compound & symmetry & functional & formation energy [eV per atom] \\
\hline
Ga$_{4}$InBP$_{6}$ & P3m1 & r2SCAN & -0.32 \\
Ba$_{3}$As$_{2}$Bi & P$\bar{6}$2m & vdW-DF3-opt1 & -1.05 \\